Si<sub>2</sub>Cl<sub>6</sub>/a-Al<sub>2</sub>O<sub>3</sub> with 7.2 surface OH groups per nm², intact molecule, surface coverage 0.90 nm^-2 by r2SCAN+rVV10 (remark: not checked against measurements; one small patch, and a learned potential made the glass; the surface is metastable, as it has a lower form; a bond of the surface opens) → electronic adsorption energy ΔE<sub>ads</sub>, exothermic negative -1.37 eV
gaseous Si(NMe2)3(iPr-amd), iPr-amd: N,N'-diisopropylacetamidinato by PBE0-D3(BJ) → shortest Si-N bond length (center to ligand) 1.716 Å, longest Si-N bond length, centre to ligand 3.902 Å, intrinsic atomic orbital charge on the central Si 1.47 e, q<sub>Bader</sub>(Si), central atom 3.15 e
the gas-phase dissociative electron attachment e⁻ + Ru(allyl)Br(CO)2 → Ru(allyl)Br(CO)⁻ + CO by B2GP-PLYP-D3(BJ)//ωB97X-D3(BJ) (remark: not checked against measurements) → thermodynamic threshold energy at 0 K -0.47 eV
reaction [Mn(H<sub>2</sub>O)<sub>6</sub>]²⁺ + C<sub>2</sub>H<sub>6</sub>O<sub>7</sub>P<sub>2</sub>²⁻ ⇌ [Mn(C<sub>2</sub>H<sub>6</sub>O<sub>7</sub>P<sub>2</sub>)(H<sub>2</sub>O)<sub>4</sub>] + 2 H<sub>2</sub>O in aqueous solution, ligand, in any protonation state: 1-hydroxyethane-1,1-diphosphonate by ωB97M-V/C-PCM//B3LYP-D4 with no outer waters (remark: the same calculation in ωB97M-V/SMD missed its lab check) → lg K for complex formation at 25 °C 22.3
splitting of CF<sub>3</sub>C(O)<sub>2</sub>CHC(O)O* into co-products CF<sub>3</sub>C(O)O* and CHC(O)O* on the (111) face of copper by harmonic transition-state theory on RPBE//rev-vdW-DF2 → lg(k<sub>fwd</sub>/s⁻¹) at 200 °C 9.1, lg(k<sub>fwd</sub>/s⁻¹) at 300 °C 10.0, lg(k<sub>fwd</sub>/s⁻¹) at 400 °C 10.6, 300 °C reverse rate constant per site at unit coverages, log10(k/s⁻¹) -1.4
P_In defect near the interface between HfO<sub>2</sub> and In-terminated InP(001), 3.6 Å into the InP from interface 1, the upper cation-terminated (001) face of InP against HfO2, at a site bonded to 4 P by DFT-HSE06 (remark: one site in one model; its depth differs with its charge; this method missed its lab check) → isotropic HFCC (115In) of the atom with the largest spin population, charge state +1 3601.5 MHz
gas-phase reaction RuO2 → RuO + O by a collision-limit estimate on PBE0-D3(BJ) (remark: not checked against measurements; spin-orbit coupling is treated only roughly) → log10 of the upper limit to the high-pressure-limit rate constant (s⁻¹) at 200 °C -37.0, log10 of the upper limit to the high-pressure-limit rate constant (s⁻¹) at 300 °C -27.6, log10 of the upper limit to the high-pressure-limit rate constant (s⁻¹) at 400 °C -20.9
wurtzite AlN with Ca on 25% of the cation sites and Zr on 25% of the cation sites, stress-free, one quasi-random Al24Ca12Zr12N48 cell, uniform polarization reversal through the layered hexagonal structure by DFT (LDA) (remark: the same calculation in r2SCAN+rVV10 missed its lab check; real films switch at far lower fields) → ideal coercive field from the steepest point of the switching energy profile, forward 8.6 MV/cm, intrinsic coercive field for backward switching, from the steepest slope of the energy path 9.0 MV/cm